Q: What does PBEsol give for Pd replacing Ni in FeCo₄Ni₄ (#139) (1/12 substitution)?
A: The density of states within about 0.4 eV of the Fermi level is 1.093 states/eV per atom, the spin polarisation near the Fermi level is -56.13 %, the net spin moment of the cell is 34.51 μB and the largest spin moment on one atom is 2.636 μB.

Task: estimate the PBEsol result for CeCoIrB2C (F222).
Answer: density of states within about 0.4 eV of the Fermi level 1.035 states/eV per atom and energy of mixing from CeIr2B2C and CeCo2B2C in the I4/mmm structure -22.51 meV/atom

Task: estimate the LDA result for P replacing N (site 5 of 7) in Hf₃Zr₃TiN₇ (#107) (7.14% P-doped).
Answer: density of states within about 0.4 eV of the Fermi level 0.360 states/eV per atom

Q: What does LDA give for neutral Fe on the Co site in TiFeCoGa (#216) (32 atoms per supercell)?
A: The density of states within about 0.4 eV of the Fermi level is 0.661 states/eV per atom.

Task: estimate the r2SCAN result for a neutral C-site vacancy (site 6 of 7) in Sn₂Si₆C₇Ge (#160) (48 atoms per supercell).
Answer: density of states within about 0.4 eV of the Fermi level 0.113 states/eV per atom

Task: estimate the r2SCAN+D3(BJ) result for neutral interstitial F in AsS (#12) (36 atoms per supercell) (remark: doubtful: it relaxed to a cell whose proportions differ from the given one's by over 8%).
Answer: density of states within about 0.4 eV of the Fermi level 0.104 states/eV per atom

Q: What does r2SCAN give for Pb replacing Al in PtAuAl₄ (#123) (1/16 substitution)?
A: The density of states within about 0.4 eV of the Fermi level is 0.340 states/eV per atom.

Q: What does PBEsol give for Cu replacing Ge in BaGa₂Ge₂ (#164) (8.33% Cu-doped)?
A: The density of states within about 0.4 eV of the Fermi level is 0.316 states/eV per atom.

Task: estimate the mBEEF result for Zr₂Si (#140).
Answer: density of states within about 0.4 eV of the Fermi level 0.555 states/eV per atom

Q: What does BLYP give for Mg replacing Sc in ScHfSb (#129) (1/8 substitution)?
A: The density of states within about 0.4 eV of the Fermi level is 0.759 states/eV per atom.

Task: estimate the WC result for In replacing Pd (12-fold site) in PdNi₂Ge₂ (#1) (1/6 substitution).
Answer: density of states within about 0.4 eV of the Fermi level 0.455 states/eV per atom

Q: What does HSE06+D3(BJ) give for Sn replacing Pd in HfPd₂Te₆ (#164) (1/8 substitution)?
A: The density of states within about 0.4 eV of the Fermi level is 0.319 states/eV per atom.

Q: What does HSE06 give for La₄CoSnBi (#11)?
A: The density of states within about 0.4 eV of the Fermi level is 0.437 states/eV per atom.

Task: estimate the LDA result for Ti₃Si (#63).
Answer: density of states within about 0.4 eV of the Fermi level 1.062 states/eV per atom

Task: estimate the PBEsol result for Nb₃Ir (#223).
Answer: density of states within about 0.4 eV of the Fermi level 0.766 states/eV per atom

Q: What does r2SCAN give for a neutral Mo-site vacancy in MoPt₂ (#63) (36 atoms per supercell)?
A: The density of states within about 0.4 eV of the Fermi level is 0.628 states/eV per atom.

Q: What does vdW-DF2 give for NaRuO3 (C2/m)?
A: The density of states within about 0.4 eV of the Fermi level is 0.511 states/eV per atom.

Task: estimate the r2SCAN-L result for O substituting for C in ZrTaAlC (P63mc) (12.5% O).
Answer: density of states within about 0.4 eV of the Fermi level 0.344 states/eV per atom

Q: What does HISS give for a neutral Sn-site vacancy (next to 2 Ge and 2 Si) in Sn₂Ge₅Si (#6) (32 atoms per supercell)?
A: The density of states within about 0.4 eV of the Fermi level is 0.173 states/eV per atom.

Q: What does r2SCAN give for Sb replacing Si (site 3 of 3) in Nb₂Si₃C₅ (#156) (16.7% Sb-doped)?
A: The density of states within about 0.4 eV of the Fermi level is 0.267 states/eV per atom.

Task: estimate the r2SCAN result for Cd replacing Nb in rock-salt NbC (#225) (1/16 substitution).
Answer: density of states within about 0.4 eV of the Fermi level 0.361 states/eV per atom

Task: estimate the r2SCAN+rVV10 result for a neutral Mo-site vacancy (site 1 of 2) in ZrWMo₂S₈ (#156) (36 atoms per supercell) (remark: doubtful: the cells may differ in a second way, such as a distortion that only some of them made, so their differences needn't come from the stated change).
Answer: density of states within about 0.4 eV of the Fermi level 0.169 states/eV per atom

Task: estimate the PBEsol result for a neutral C vacancy (site 3 of 5) in Si8C7Ge (Pmm2) (32-atom cell).
Answer: density of states within about 0.4 eV of the Fermi level 0.098 states/eV per atom

Task: estimate the r2SCAN result for Cu substituting for Au in In2Au2Sn (P-3m1) (1 in 12).
Answer: density of states within about 0.4 eV of the Fermi level 0.408 states/eV per atom

Q: What does r2SCAN give for Na replacing Sr in SrCa₂Pt₉ (#166) (1/4 substitution)?
A: The density of states within about 0.4 eV of the Fermi level is 0.532 states/eV per atom.

Task: estimate the HSE12 result for a neutral B interstitial in Hf3ZrIn3 (P63/m) (28-atom cell).
Answer: density of states within about 0.4 eV of the Fermi level 0.412 states/eV per atom

Task: estimate the v2-sregTM result for Ta₂Cu₃Ga (#10).
Answer: density of states within about 0.4 eV of the Fermi level 0.748 states/eV per atom

Task: estimate the HSE06 result for Ag substituting for Rh in YRuRh2C (Cmmm) (1 in 12).
Answer: density of states within about 0.4 eV of the Fermi level 0.360 states/eV per atom

Q: What does HISS give for Y₄Ni₂SnGe₄ (#2)?
A: The density of states within about 0.4 eV of the Fermi level is 0.272 states/eV per atom.

Task: estimate the LDA result for a neutral Ag interstitial in Ag7Sn (Fm-3m) (32-atom cell) (remark: doubtful).
Answer: density of states within about 0.4 eV of the Fermi level 0.303 states/eV per atom

Q: What does r2SCAN give for Co₃GaAl₃ (#166)?
A: The density of states within about 0.4 eV of the Fermi level is 0.402 states/eV per atom, the spin polarisation near the Fermi level is 25.14 % and the largest spin moment on one atom is 0.413 μB.

Q: What does PBEsol give for a neutral Al-site vacancy (site 1 of 6) in PtNi₂Cu₃Al₆ (#99) (48 atoms per supercell)?
A: The density of states within about 0.4 eV of the Fermi level is 0.303 states/eV per atom.